Simulation summary

compound  symmetry  system  functional  remark  result
AgInTe0.5S1.5  I-42d, tetragonal  random solid solution  HSE06  -  calculated electronic band gap Eg with SOC included 1.18 eV; calculated bowing constant of the band gap 0.66 eV
L10 FePt  P4/mmm, tetragonal  isolated Ru impurity  r²SCAN  it replaces Fe  solution energy at the solubility limit 0.42 eV; ΔV on adding the solute 2.5 Å³ per solute atom; impurity magnetic moment 1.3 Bohr magnetons
T2-phase Ta5GeB2  -  (0 0 1) facet, terminated by a half layer of Ge, with 2 Ta beneath  r²SCAN  -  E_surf 2.66 J/m²
O2 S1 Sc2  P63/mmc, hexagonal  Sc_{i}  r2SCAN with HSE06 band edges  -  N_unpaired (q = +3) 0.00; N_unpaired (q = +1) 2; N_unpaired (q = 0) 1; N_unpaired (q = -1) 0.00